Within r2SCAN+rVV10, a single Au adatom on Re(0001) is found to have a d$_{min}$(adatom–Re) at the lowest-energy adsorption site of 2.70 Å, a height above the topmost atom of the clean surface at the most stable adsorption site of 2.18 Å, a QTAIM (Bader) charge at the minimum-energy site of -0.35 e, an absolute value of the Hirshfeld-projected spin moment on the adatom, most stable site of 0.00 μ_B and a hcp−fcc hollow-site energy difference of -0.177 eV.